Formula & Theory & Remark & Standard deviation over samples of the transition level (+1/-1, between each charge's most stable site, counting only the hydride at -1) [eV] \\
\hline
H interstitial in 3:1:2 (In:Al:Zn) amorphous In-Al-Zn oxide & HSE06 (relaxed in HSE06) & a learned potential made the glass; not checked against measurements; the RPA puts such levels lower in energy & 0.07 \\